Computed values

crystal, system, functional, remark, Mo-O distance in the transition state (breaking bond) [Å], magnitude of the transition state's imaginary frequency (rigid slab) [cm-1], net Bader charge on the adsorbate in the transition state [e], zero-point correction to the forward barrier [eV]
the reaction MoO2Br2* → MoOBr2* + O* on Mo(321) precovered with 16.2 B per nm², 1.11 nm² cell, rev-vdW-DF2, "the barrier may be too high, as the path starts above the reactants' lowest state; the surface itself rearranges; the layer rearranges into a higher form than its reference, and a lower one may exist; the search may have missed a lower arrangement of the layer; a lower path, on which other bonds change too, may exist; further bonds break past the saddle", 2.71, 168, -2.83, -0.04